[RPBE on rescaled r²SCAN geometries] cubic trimolybdenum silicide in Pm-3n, free-standing [110] NW (diameter 0.87 nm), 28-atom Mo21Si7 repeat unit (remark: not checked against measurements): excess energy over the bulk crystal (0 K) = 1.135 eV/atom, excess energy per nominal surface area (0 K) = 2.66 J/m²
[DFT-LDA] Ca-doped layered hexagonal ZnO (8.33% of cation sites, layers held flat), epitaxially strained to the (0001) plane of the wurtzite phase at 0% biaxial strain, single Zn44Ca4O48 SQS (remark: the same calculation in HSE06 missed its lab check): calculated band gap (counting any defect levels) = 1.33 eV
[rev-vdW-DF2] bare Al(111), ordered monolayer of the phosphonic acid C12H27O3P (R-PO(OH)2 → RPO3* + H2, R = dodecyl), 3.63 molecules per nm², 1 per cell (remark: this kind of calculation missed its lab check; such tilts were far too large): tilt of the tails from the surface normal = 49 degrees
[r²SCAN+rVV10] glassy GeSe2, reaction Se-Se + H2 → Se-H + H-Se of one molecule with one Se-Se bond, at one 2.31 Å bond picked for a low transition state and for a low product, with the attacked Se bonded to 1 Se and 1 Ge, and the leaving Se to 1 Se and 1 Ge at an angle of 100° to the bond (remark: barely checked against measurements; a learned potential made the glass; other bonds change too; probably about 0.2 eV too low, to judge by coupled cluster on molecules; the highest of 2 saddles; a higher saddle may lie on the way): transition-state energy (relative to the free gas and the empty glass) = 0.87 eV, activation barrier (from the molecule's lowest state beside the bond) = 0.97 eV
[PBEsol on HSE06 geometries] A-type lanthanum sesquioxide, Co incorporated on the La sublattice (CoLa), charge -2, spin 1, about C1 symmetry, nucleus: La with 7 O at 2.37 to 2.71 Å and 1 Co at 3.10 Å, 3.1 Å from the atom with the most spin: net spin on the atom (in its Voronoi cell) = -0.017 electrons
[r²SCAN molecular dynamics] bare Si0.5Ge0.5(100), with buckled dimers (p(2×2)), one impact of a neutral 50 eV Ar atom, incident at 75° from the normal, on a line that passes 1.37 Å from Ge 1.4 Å below the top and 1.78 Å from Si 0.9 Å below the top, slab at 0 K, depths below the host's highest atom, negative above it (remark: one trajectory, not a mean): depth of the projectile (at 201.9 fs) = -2.38 Å
[RPBE//rev-vdW-DF2] reaction Pt(CH3)3(Cp)* → Pt(cyclo[CCHCHCHCH])(CH3)3* + H* on Si-terminated PtSi(011) (axes b < a < c) precovered with 15.8 Si per nm², 1.58 nm² of surface per periodic cell (remark: the search may have missed a lower arrangement of the layer; the barrier may be far too high, as the top wasn't joined to the reactant; no saddle, as the path falls straight to the products; the reactant is unbound in this method, so this means little): energy of the proposed path's top above the adsorbed reactant = 0.85 eV
[HSE06 hybrid DFT] zinc-blende gallium(III) antimonide in F-43m, Sb vacancy (VSb), most stable configuration of each charge state (remark: not checked against measurements): relaxation volume (charge +1, Fermi level at the valence band top) = -10.4 Å³, relaxation volume (charge +1, Fermi level at the conduction band bottom) = 14.2 Å³, slope of the formation energy with tensile biaxial strain in the (001) plane (charge +1, Fermi level at the valence band top, minimum over orientations) = 10 meV/%, slope of the formation energy with tensile biaxial strain in the (001) plane (charge +1, Fermi level at the valence band top, maximum over orientations) = 100 meV/%, slope of the formation energy with tensile strain under uniaxial stress along [110] (charge +1, Fermi level at the valence band top, minimum over orientations) = -13 meV/%, slope of the formation energy with tensile strain under uniaxial stress along [110] (charge +1, Fermi level at the valence band top, maximum over orientations) = 110 meV/%
[r²SCAN+rVV10//rev-vdW-DF2] dissociation of adsorbed HI into adsorbed H and I on Mo(110) with 10.7 preadsorbed F atoms per nm², 1.12 nm² of surface per periodic cell (remark: the same calculation in rev-vdW-DF2 missed its lab check on clean surfaces' barriers; the layer has a lower arrangement that the search missed; the layer rearranges into a higher form than its reference, and a lower one may exist; the saddle is mainly another motion than the bond's breaking; the clean surface's value is doubtful): energy of the transition state less that on the clean surface, both relative to the gas = 0.41 eV
[r²SCAN ΔSCF on HSE06 geometries] all-amorphous Al2O3-on-In3GaZn2O8 stack, O atom (bonded to 3 Al at 1.77 to 1.88 Å; 2.4 Å from the defect's centre; 2.7 Å into the amorphous Al2O3 from the interface) at an O vacancy (charge +2; 3.3 Å into the amorphous Al2O3 from the interface) in a stack (remark: atoms' shifts narrowly missed their lab check; one small model of the interface; includes a wider rearrangement of the stack): core-level O 1s binding-energy shift (relative to the same atom without the defect) = 1.00 eV
[GGA-PBEsol] cubic cobalt monoaluminide in Pm-3m, relaxed [111] tensile loading at a fixed hydrostatic pressure of 4 GPa, with the pressurized crystal as the stress and strain reference: true tensile stress (at 30% tensile strain) = 31.7 GPa, true tensile stress (at 32.5% tensile strain) = 31.1 GPa
[HSE06 hybrid DFT] cubic yttrium sesquioxide in Ia-3, Hf-F pair (HfY–FO), charge -1, spin 1/2, on the Y site with 6 O at a mean 2.28 Å, about C1 symmetry, nucleus: Y with 6 O at 2.24 to 2.39 Å, 3.77 Å from the atom with the most spin (remark: hardly checked against measurements for such a metal; the orbital term is left out, and may be large; the isotropic part lacks core polarization): isotropic ⁸⁹Y hyperfine coupling a = -26.8 MHz, axial ⁸⁹Y hyperfine coupling b (A∥ = a + 2b) = -3.03 MHz
[DD-r²SCAN + one-dimensional multiphonon theory with HSE06 coupling] diamond cubic elemental silicon in Fd-3m, Si-As pair (Si_i–As_Si), M_tot = 0 μ_B at q = +1, M_tot = 1 μ_B at q = 0 (remark: it has rearranged away from the named sites; one vibration describes it poorly; such values missed their lab check badly, and real capture can be far faster): direct multiphonon capture cross-section at 300 K (hole capture at charge 0) = 3.3e-15 cm²
[binary-encounter-Bethe (BEB) theory on G0W0 levels//ωB97X-D3(BJ)] gaseous ZrCl3(NEt2), name: trichloro(diethylamido)zirconium (remark: not checked against measurements): peak total electron-impact ionization cross section = 28.3 Å², electron energy at the peak of the ionization cross section = 72 eV
[HSE06 hybrid DFT] beta-gallium sesquioxide, Sn-Li pair (SnGa–LiGa), charge 0, spin 1/2, on the Ga site with 6 O at a mean 2.00 Å and the Ga site with 6 O at a mean 2.00 Å, about C1 symmetry, nucleus: O with 2 Ga at 1.90 to 2.05 Å and 1 Li at 2.15 Å, with the most spin: principal ¹⁷O hyperfine value (smallest in size) = 80.2 MHz, principal ¹⁷O hyperfine value (middle in size) = 82.9 MHz, principal ¹⁷O hyperfine value (largest in size) = -315 MHz, core-polarization part of the isotropic ¹⁷O hyperfine coupling = 113 MHz
[r2SCAN meta-GGA] interstitial H near the interface of Hf0.5Zr0.5O2/SiO2 on Si(001), 0.7 Å into the amorphous SiO2 from interface 2, the first interface of SiO2 with Hf0.5Zr0.5O2, bonded to 1 O at charge +1, bonded to 1 Hf + 1 Zr at charge -1 (remark: one site in one model; one charge is only metastable; the H stays a proton, with its electrons on the stack's own atoms; the same calculation in HSE06 missed its lab check): transition level above valence band of Si (+1/0) = 1.19 eV
[HSE06 on r²SCAN geometries] amorphous Ga-Zn oxide (Ga:Zn = 1:1), O atom (bonded to 2 Ga and 1 Zn; 3.21 Å from the defect) at an O vacancy holding one H (charge +1; as H on metal; the missing O was bonded to 1 Ga and 2 Zn; nearest metals Zn at 1.6 Å, Zn at 1.9 Å, Ga at 2.8 Å, Ga at 3.2 Å and Ga at 3.4 Å) (remark: such values missed their lab check; a learned potential made the glass; includes a lasting rearrangement of the glass): quadrupole coupling C_Q of ¹⁷O = 5.09 MHz
[r2SCAN meta-GGA] amorphous In-Zn-O with In:Zn = 1:5, Zn atom (bonded to 4 O and 1 H; to 4 O without the defect; 1.81 Å from the defect) at interstitial H (charge -1; as H on metal; nearest metals Zn at 1.6 Å, Zn at 1.8 Å, Zn at 2.2 Å, Zn at 3.3 Å and Zn at 3.3 Å) (remark: such values missed their lab check; a learned potential made the glass; usually not the lowest form at this charge; includes a lasting rearrangement of the glass): quadrupole coupling C_Q of ⁶⁷Zn = 19.0 MHz, field-gradient asymmetry η = 0.87
[r²SCAN+rVV10] α-cristobalite SiO2(101) with 4.9 single silanols per nm², band of the skeletal bend at CH bonded to two C and Hf (mixed with the skeletal bend at Hf bonded to 11 C and O; the highest in wavenumber of 3 such; 2 modes per cell) at the reacting site after the step O-H* + Hf(MeCp)2Me(OMe) → O-Hf(MeCp)2Me* + MeOH, 1.6 nm² cell (remark: not checked against measurements; the product may have lower forms): infrared intensity (per cell, field normal to the surface) = 0.6 km/mol
[r²SCAN+rVV10] otherwise H-terminated 4H-SiC(000-1), reaction SiF4(g) → SiF3* + F* (dissociative adsorption) at two neighbouring top atoms (bare C and bare C), cell cross-section 0.98 nm² parallel to the surface (remark: its electronic state is in doubt): Si-C distance at the transition state (a bond that the reaction forms) = 2.47 Å, F-C distance at the transition state (a bond that the reaction forms) = 2.92 Å, Si-F distance at the transition state (a bond that the reaction breaks) = 1.59 Å, lower bound on the transition state's imaginary frequency = 426 cm-1
[B3LYP-D4/C-PCM] TS2 of aqueous HF/HCl etching of the Si-N bond in Si(NHSiH3)F2-NHSiH3, a silicon nitride cluster, 3 further explicit waters, etchant at 1 mol/L, its parts already together, associative path; at this point: 2 H transfers: Si-N distance (bond to the leaving group) = 1.787 Å, magnitude of the imaginary frequency = 976 cm-1
[HSE06 hybrid DFT] HfO2 in Pca21, C on O's site next to Y on Hf's site, in its lowest form at each charge (remark: its two charges lie on unlike sites or axes; not checked against measurements): transition level above valence band (+1/0) = 3.28 eV, pressure coefficient of the transition level's height above the valence band (+1/0) = -6 meV/GPa, pressure coefficient of the transition level's depth below the conduction band (+1/0) = 15 meV/GPa
[ωB97M-V//ωB97X-D3(BJ)] intermediate in the gas-phase ligand-exchange reaction ZrCl4 + Al(N(CH3)2)3 → Zr(N(CH3)2)Cl3 + Al(N(CH3)2)2Cl, singlet state, after bond formation but before bond cleavage (remark: not checked against measurements): enthalpy at 298 K relative to the separated reactants = -195.8 kJ/mol
[TASK on r²SCAN geometries] heavily antimony-doped ZnTe (F-43m, 1.1×10²¹ dopant atoms/cm³ on 6.25% of the tellurium sites), periodic doping, neutral charge state, lattice vectors held at pristine r2SCAN+rVV10 values, SOC off (remark: not checked against measurements): energy of the conduction valley at L relative to the band edge (undoped host) = 0.263 eV, change on doping in the energy of the conduction valley at L relative to the band edge = -0.029 eV
[transition-state theory on r²SCAN+rVV10] amorphous Hf2Si2O5N2, reaction Hf-O + NH3 → Hf-NH2 + H-O of one molecule with one Hf-O bond, at one 1.96 Å bond picked for a low product, with the attacked Hf bonded to 6 O, and the leaving O to 2 Hf at an angle of 147° to the bond (remark: not checked against measurements; a learned potential made the glass; other bonds change too; the search is unsure in glasses with a metal; includes the molecule's move from another atom, where it may react more easily; the attacked bond doesn't fully break; no tunnelling or back reaction): log10 of the rate constant in s⁻¹ (once the molecule is beside the bond, 400 °C) = 3.6, log10 of the rate constant in s⁻¹ (once the molecule is beside the bond, 900 °C) = 7.5
[PBEsol on HSE06 geometries] wurtzite gallium mononitride in P63mc, Sn-Fe pair (SnGa–FeGa), charge 0, spin 2, about Cs symmetry, nucleus: Ga with 4 N at 1.90 to 1.97 Å, 3.2 Å from the atom with the most spin, mean of 2 alike (remark: the isotropic part lacks core polarization): isotropic ⁶⁹Ga hyperfine coupling a = 10.1 MHz, axial ⁶⁹Ga hyperfine coupling b (A∥ = a + 2b) = 0.62 MHz
[DD-PBE0 on HSE06 geometries] α-quartz germanium(IV) oxide in P3121, Y incorporated on the Ge sublattice (YGe), charge +1, spin 1, about C1 symmetry, nucleus: Ge with 4 O at 1.72 to 1.81 Å, 4.04 Å from the atom with the most spin (remark: a lower, rearranged state exists; the ground state is unsure): quadrupole coupling eQVzz/h of ⁷³Ge = -31.9 MHz, net spin on the atom (in its Voronoi cell) = -0.008 electrons
[HSE06 on r²SCAN+rVV10 geometries] Zn-Mo co-doped wurtzite AlN with 25% Zn and 8.33% Mo on the cation sites, stress-free, Al32Zn12Mo4N48 SQS supercell, one configuration (remark: this method missed its lab check; an electronic state is unsure; a structure has almost no gap, so the k-mesh may be too coarse): calculated band gap (counting any defect levels) = 0.63 eV
[binary-encounter-Bethe (BEB) theory on G0W0 levels//ωB97X-D3(BJ)] gaseous TiCl3(NH2), name: amidotrichlorotitanium (remark: not checked against measurements): total electron-impact ionization cross section at 100 eV = 15.8 Å², total electron-impact ionization cross section at 200 eV = 12.5 Å², total electron-impact ionization cross section at 500 eV = 7.25 Å², total electron-impact ionization cross section at 1000 eV = 4.38 Å²
[r2SCAN meta-GGA] ZnTe in F-43m, Sb on Zn's site, in its lowest form at each charge (remark: not checked against measurements): relaxation volume (charge 0) = 24.2 Å³, slope of the formation energy with tensile biaxial strain in the (001) plane (charge 0) = -69 meV/%, slope of the formation energy with tensile strain under uniaxial stress along [110] (charge 0, minimum over orientations) = -46 meV/%, slope of the formation energy with tensile strain under uniaxial stress along [110] (charge 0, maximum over orientations) = -22 meV/%
[DD-PBE0 on HSE06 geometries] wurtzite aluminium nitride in P63mc, Ta incorporated on the Al sublattice (TaAl), charge -1, spin 3/2, about Cs symmetry, nucleus: Al with 4 N at 1.85 to 1.92 Å, 2.93 Å from the atom with the most spin, mean of 2 alike (remark: sensitive to the k-mesh): net spin on the atom (in its Voronoi cell) = 0.036 electrons
[RPBE] threefold-coordinated Ga atom with one dangling bond and three N neighbours, near the interface between SiO2 and the polar faces of GaN, 0.7 Å into the GaN from interface 1, the Ga face, (0001), of GaN against SiO2, total charge 0, reaction: among the atoms of Ga-H + HF, a step that breaks Ga-O and F-H and forms Ga-F and H-H (remark: one path at one site in one model; a more direct path may be much lower; the H2 is bound to the site; an end point may not be fully relaxed; the top is that of the reactants' approach, before the bond breaks; the climb out of an intermediate well exceeds this barrier; more than one step, with one saddle converged; not checked against measurements): forward barrier = 0.34 eV